Calculations on TaMo in Cmmm, No. 65 (+2.25% biaxial strain in the (100) plane) with DFT-PBE yield a first-shell Mo bond distance (max.) of 2.863 Å and an εzz (z normal to the (100) plane) of -1.863 %.

With DFT-PBEsol, we obtain for Ta2WMo2 in C2/m, No. 12 (+0.5% biaxial strain in the (001) plane) a first-shell Mo bond distance (max.) of 2.771 Å and an εzz (z normal to the (001) plane) of -0.561 %.

Calculations on W2Mo2Se7Te in Pm (-2% biaxial strain in the (001) plane) with PBE+D3(BJ) yield a first-shell Mo bond distance (max.) of 2.523 Å and an εzz (z normal to the (001) plane) of 0.856 %.

With DFT-PBE, we obtain for W2MoO9 in Cmmm, No. 65 a first-shell Mo bond distance (max.) of 1.915 Å.

Calculations on WMoCSi in Pmm2, No. 25 (-0.5% biaxial strain in the (100) plane) with DFT-PBE yield a first-shell Mo bond distance (max.) of 2.490 Å and an εzz (z normal to the (100) plane) of 0.480 %.

With PBE+D3(BJ), we obtain for TaW2MoSe8 in Pmm2, No. 25 (-1% biaxial strain in the (010) plane) a first-shell Mo bond distance (max.) of 2.535 Å and an εzz (z normal to the (010) plane) of 0.379 %.

Calculations on TaMo6 in Fmmm, No. 69 (+3% uniaxial strain along [010]) with DFT-PBE yield a first-shell Mo bond distance (max.) of 3.258 Å and an avg. transverse strain εT of -0.873 %.

With DFT-PBE, we obtain for MoNbAl4 in P2, No. 3 (at 5 GPa) a first-shell Mo bond distance (max.) of 3.109 Å and a (V − V0)/V0 of -3.532 %.

Calculations on MoV3O8 in Cm, No. 8 (at 9 GPa) with DFT-r2SCAN yield a first-shell Mo bond distance (max.) of 2.147 Å and a (V − V0)/V0 of -4.283 %.

With DFT-PBEsol, we obtain for WMo3Ir2Pt2 in Pmm2, No. 25 (+3.6% uniaxial strain along [010]) a first-shell Mo bond distance (max.) of 2.834 Å and an avg. transverse strain εT of -0.859 %.

With rev-vdW-DF2, we obtain for WMoO6 in Pm, No. 6 (+1.2% biaxial strain in the (001) plane) a first-shell Mo bond distance (max.) of 2.149 Å and an εzz (z normal to the (001) plane) of -1.782 %.

Calculations on W2MoSi6 in C222, No. 21 (-1.6% biaxial strain in the (100) plane) with DFT-r2SCAN yield a first-shell Mo bond distance (max.) of 2.638 Å and an εzz (z normal to the (100) plane) of 0.803 %.

Calculations on W2MoS9 in Cmmm, No. 65 (at 0.5 GPa) with DFT-r2SCAN yield a first-shell Mo bond distance (max.) of 2.344 Å and a (V − V0)/V0 of -0.653 %.

Calculations on TiMo in Cmmm, No. 65 (-0.8% uniaxial strain along [010]) with DFT-PBE yield a first-shell Mo bond distance (max.) of 3.184 Å and an avg. transverse strain εT of 0.302 %.

With DFT-PBEsol, we obtain for Bi2MoO6 in Cmce, No. 64 (at 12 GPa) a first-shell Mo bond distance (max.) of 1.897 Å and a (V − V0)/V0 of -9.200 %.

With DFT-PBE, we obtain for TaMo5 in Cmmm, No. 65 (+2% biaxial strain in the (001) plane) a first-shell Mo bond distance (max.) of 3.277 Å and an εzz (z normal to the (001) plane) of -1.297 %.

With DFT-PBEsol, we obtain for W2Mo5 in C2/m, No. 12 (-1.5% uniaxial strain along [001]) a first-shell Mo bond distance (max.) of 2.737 Å and an avg. transverse strain εT of 0.483 %.

Calculations on WMoS2Se2 in Pm, No. 6 (-1% biaxial strain in the (001) plane) with PBE+D3(BJ) yield a first-shell Mo bond distance (max.) of 2.524 Å and an εzz (z normal to the (001) plane) of 0.387 %.